Ni2Ge (P63/mmc) was studied in DFT (PBE), where its electronic density of states near the Fermi level (within about 0.2 eV) equals 0.631 states/eV per atom.
The (010) surface of Ni2AlAs (Pmc21) (5.7 Å film) was studied in DFT (PBE), where its electronic density of states near the Fermi level (within about 0.2 eV) equals 0.638 states/eV per atom.
Within DFT-LDA, a two-dimensional crystal of hafnium tantalum platinum selenide (HfTaPtSe₆) (Cm) (1 monolayer) (remark: doubtful) is found to have an electronic density of states near the Fermi level (within about 0.2 eV) of 0.430 states/eV per atom.
Within DFT (PBEsol), tetragonal LaC₂ is found to have an electronic density of states near the Fermi level (within about 0.2 eV) of 0.331 states/eV per atom and an average electron speed at the Fermi level of 7.478 10⁵ m/s.
Within DFT (PBE), the (010) surface plane of V-Sn compound VSn₂ (Fddd) (t_film = 7.1 Å) is found to have an electronic density of states near the Fermi level (within about 0.2 eV) of 0.911 states/eV per atom.
Ni2P (P-62m) was studied in DFT (PBEsol), where its electronic density of states near the Fermi level (within about 0.2 eV) equals 0.598 states/eV per atom.
Within DFT (r2SCAN), the (010) surface plane of hafnium platinum silicide (HfPtSi₂) (Pmc2₁) (t_film = 20.4 Å) is found to have an electronic density of states near the Fermi level (within about 0.2 eV) of 0.490 states/eV per atom.
Within DFT (PBEsol), a film, in (101̄0) orientation, of Cr-Fe compound CrFe₂ (around 10 Å thick, {211} surface in the parent cubic setting, substitutional Ru on the outermost Fe sites) (remark: doubtful) is found to have an electronic density of states near the Fermi level (within about 0.2 eV) of 1.087 states/eV per atom, a spin polarization around the Fermi energy of -6.68 % and a max. atomic spin moment m_s of 1.921 Bohr magnetons.
Within DFT (PBE), BeGeAs₂(112̄0) surface (P3m1) (t_film = 5.7 Å) (remark: doubtful) is found to have an electronic density of states near the Fermi level (within about 0.2 eV) of 0.141 states/eV per atom.
Within DFT (PBE), the (001) surface of W2Mo5 (C2/m) (15.5 Å film) is found to have an electronic density of states near the Fermi level (within about 0.2 eV) of 0.735 states/eV per atom.
Within DFT (PBE), a film, in (001) orientation, of Sn-Bi compound SnBi (thickness: approx. 10 Å) is found to have an electronic density of states near the Fermi level (within about 0.2 eV) of 0.552 states/eV per atom.
Within DFT (PBE), the (112̄0) surface plane of tantalum niobium hafnium carbide (TaNb₂HfC₃) (R3m) (t_film = 6.3 Å) is found to have an electronic density of states near the Fermi level (within about 0.2 eV) of 0.540 states/eV per atom.
Within DFT (PBEsol), the (010) surface plane of Hf-Ni-Cu compound Hf₂NiCu (Amm2) (t_film = 8.1 Å) is found to have an electronic density of states near the Fermi level (within about 0.2 eV) of 0.984 states/eV per atom.
Within DFT-LDA, the (001) surface plane of tungsten molybdenum silicide (W₂MoSi₆) (Immm) (t_film = 4.8 Å) is found to have an electronic density of states near the Fermi level (within about 0.2 eV) of 0.888 states/eV per atom.
Within DFT (PBEsol), orthorhombic PdSi(100) surface (t_film = 8.3 Å) is found to have an electronic density of states near the Fermi level (within about 0.2 eV) of 0.388 states/eV per atom.
Within DFT-LDA, a (110) film of SiO2 (about 12 Å thick, with Se for the outermost O) (remark: doubtful) is found to have an electronic density of states near the Fermi level (within about 0.2 eV) of 0.093 states/eV per atom.
Within DFT (PBEsol), the (11-20) surface of MoP (P-6m2) (6.4 Å film) is found to have an electronic density of states near the Fermi level (within about 0.2 eV) of 0.749 states/eV per atom.
Within DFT (PBEsol), the (101) surface of L10 PdPt (P4/mmm) (9.1 Å film) is found to have an electronic density of states near the Fermi level (within about 0.2 eV) of 2.006 states/eV per atom.
The (100) surface plane of lanthanum antimonide (La₂Sb) (I4/mmm) (t_film = 7.0 Å) was studied in DFT (PBE), where its electronic density of states near the Fermi level (within about 0.2 eV) equals 1.610 states/eV per atom.
The (100) surface plane of tungsten germanide (WGe₂) (I4/mmm) (t_film = 8.4 Å) was studied in optB86b-vdW, where its electronic density of states near the Fermi level (within about 0.2 eV) equals 0.536 states/eV per atom.
A sheet of CdI2-type FeBr2 (P-3m1) (1 layer) was studied in DFT-LDA, where its electronic density of states near the Fermi level (within about 0.2 eV) equals 0.865 states/eV per atom, its spin polarization around the Fermi energy equals -99.99 % and its max. atomic spin moment m_s equals 3.410 Bohr magnetons.
The (0001) surface of α-Ti (P63/mmc) (4.6 Å film) was studied in DFT (PBEsol), where its electronic density of states near the Fermi level (within about 0.2 eV) equals 2.072 states/eV per atom.
Within DFT (r2SCAN), β-MoGe₂ (I4/mmm) is found to have an electronic density of states near the Fermi level (within about 0.2 eV) of 0.183 states/eV per atom and an average electron speed at the Fermi level of 4.027 10⁵ m/s.
Within BLYP, Cu (Fm3̄m) is found to have an electronic density of states near the Fermi level (within about 0.2 eV) of 0.286 states/eV per atom and an average electron speed at the Fermi level of 11.41 10⁵ m/s.